1. Hf3 Sc1 Te8 (C2/m, No. 12), 2D form, 2 layers: HISS calculated bandgap 0.0 eV